Simulation summary

La13Gd3O24 (space group P1) | r²SCAN | elastic modulus c24 -0.1 GPa | elastic modulus c25 0.4 GPa | elastic modulus c26 -6.5 GPa | elastic modulus c34 2.5 GPa | elastic modulus c35 1.9 GPa | elastic modulus c36 8.1 GPa
Rh₃GdB₂ (space group P6/mmm, #191) | r²SCAN | elastic modulus c11 371 GPa | elastic modulus c12 101 GPa | elastic modulus c13 210 GPa | elastic modulus c33 214 GPa | elastic modulus c44 109 GPa
Al₅Fe₂Ti (space group I4/mmm, #139) | r²SCAN | elastic modulus c11 189 GPa | elastic modulus c12 106 GPa | elastic modulus c13 81.2 GPa | elastic modulus c33 203 GPa | elastic modulus c44 98.0 GPa | elastic modulus c66 119 GPa
Fe2Ni8Rh (space group C2/m) | r²SCAN | elastic modulus c11 358 GPa | elastic modulus c12 179 GPa | elastic modulus c13 108 GPa | elastic modulus c22 287 GPa | elastic modulus c23 178 GPa | elastic modulus c33 358 GPa
TiNi2Cu (space group Pmmn) | r²SCAN | elastic modulus c11 341 GPa | elastic modulus c12 108 GPa | elastic modulus c13 131 GPa | elastic modulus c22 321 GPa | elastic modulus c23 147 GPa | elastic modulus c33 308 GPa
C16H16N6O8 (space group C2) | r²SCAN+rVV10 | elastic modulus c46 1.2 GPa
MnP₂O₆ (manganese(II) metaphosphate) (space group C2/c, #15) | r²SCAN+U | elastic modulus c46 -8.2 GPa
C₁₃H₁₆N₄O₃ (space group P1̄, #2) | r²SCAN+rVV10 | elastic modulus c24 2.1 GPa | elastic modulus c25 3.4 GPa | elastic modulus c26 -1.9 GPa | elastic modulus c34 9.5 GPa | elastic modulus c35 5.5 GPa | elastic modulus c36 4.7 GPa